Computed values

compound  system  theory  remark  result
amorphous phase of In-Ga-Zn-O with 1:1:2 cation stoichiometry  O atom (bonded to 2 Ga and 1 Zn; 2.97 Å from the defect) at an O vacancy holding one H (charge +1; as H on metal; the missing O was bonded to 2 Ga and 1 Zn; nearest metals Ga at 1.7 Å, Ga at 1.9 Å, Zn at 2.0 Å, In at 3.2 Å and Zn at 3.4 Å)  DFT (r2SCAN)  such values missed their lab check; a learned potential made the glass  C_Q(¹⁷O) 4.72 MHz; asymmetry parameter of the nuclear quadrupole interaction 0.71
a-InGaZnO₄ (low density, 4.75 g/cc)  O atom (bonded to 2 In and 1 Ga; 3.19 Å from the defect) at an O vacancy (charge 0; the missing O was bonded to 3 In and 1 Ga; nearest metals In at 1.6 Å, In at 2.2 Å, In at 2.5 Å, Ga at 2.6 Å and Zn at 3.4 Å)  DFT (r2SCAN)  such values missed their lab check; a learned potential made the glass  C_Q(¹⁷O) 4.82 MHz; asymmetry parameter of the nuclear quadrupole interaction 0.74
amorphous In-Ga-Zn oxide (In:Ga:Zn = 3:1:1)  O atom (bonded to 3 In; 2.94 Å from the defect) at interstitial H (charge +1; as a hydroxyl; nearest metals In at 2.6 Å, In at 2.6 Å, In at 3.0 Å, Ga at 3.2 Å and In at 3.8 Å)  LAK on r²SCAN geometries  such values missed their lab check; a learned potential made the glass  C_Q(¹⁷O) 4.45 MHz
amorphous phase of In-Ga-Zn-O with 2:1:1 cation stoichiometry  O atom (bonded to 2 In and 1 Ga; 3.87 Å from the defect) at interstitial H (charge +1; as a hydroxyl; nearest metals Zn at 2.6 Å, In at 2.6 Å, In at 2.6 Å, Zn at 3.0 Å and Ga at 3.0 Å)  LAK on r²SCAN geometries  such values missed their lab check; a learned potential made the glass  C_Q(¹⁷O) 4.58 MHz